First-principles data

At the PBEsol level, perovskite CaTiO₃:Sn (3 Sn_Ti per 8 f.u.) (one SQS supercell, lattice and ions fully relaxed) (remark: not checked against measurements) shows an energy relative to 0.625 perovskite CaTiO3 + 0.375 perovskite CaSnO3 of 39.8 meV per formula unit.